Computed values

crystal, space group, case, theory, result
Se2TaTe2W, P3m1, "+1% biaxial strain in the (0001) plane, other dimensions held", HSE06, DOS within ~0.2 eV of EF 0.388 states/eV per atom
La2RuP, Amm2, -, PBEsol, DOS within ~0.2 eV of EF 0.814 states/eV per atom; average vF 2.824 10⁵ m/s; Hill shear modulus 23.96 GPa; VRH-averaged elastic modulus E 64.90 GPa; unscreened plasma energy averaged over polarisation directions 3.091 eV; ρ0λ averaged over transport directions 15.96 10⁻¹⁶ Ω m²
TaWV2C4, P3m1, -, r2SCAN, DOS within ~0.2 eV of EF 0.760 states/eV per atom
AgPdPtZn, Pmmm, -, r2SCAN, DOS within ~0.2 eV of EF 0.361 states/eV per atom; average vF 7.319 10⁵ m/s; unscreened plasma energy averaged over polarisation directions 6.701 eV; ρ0λ averaged over transport directions 9.859 10⁻¹⁶ Ω m²
Ge2LaTa2, I4/mmm, -, LDA, DOS within ~0.2 eV of EF 0.330 states/eV per atom
HfZrMn4, F-43m, +1% uniaxial strain along [110], PBEsol, DOS within ~0.2 eV of EF 1.077 states/eV per atom; spin polarization around the Fermi energy 37.25 %; maximum site-projected spin moment 0.874 Bohr magnetons; E_strain 0.648 meV atom⁻¹; applied uniaxial stress (σ > 0 for tension) 1.497 GPa
ordered CaHf0.5Zr0.5P2, P2/m, -, PBEsol, DOS within ~0.2 eV of EF 0.149 states/eV per atom
AgPdY2, P4/mmm, +2% biaxial strain in the (110) plane, optB88-vdW, DOS within ~0.2 eV of EF 0.788 states/eV per atom; average in-plane stress (tensile positive) 2.070 GPa